Simulation summary

r2SCAN+rVV10 gives the band of the bend of CH bonded to two C and Ru (mixed with the Si-O stretch of OH bonded to Ru and Si; the 5th highest in wavenumber of 5 such; 7 modes per cell) at the reacting site before the step O-Ru(C5H5)* + H2O → O-Ru(OH)* + CpH (earlier: RuCp2 binds at O-H and loses Cp as CpH) on α-cristobalite SiO2(101) with 4.9 single silanols per nm² (1.6 nm² cell) (remark: such values missed their lab check in r2SCAN+rVV10) a lowest harmonic frequency in the band of 818 cm-1 and a position of the band's highest-lying mode in the harmonic approximation of 903 cm-1.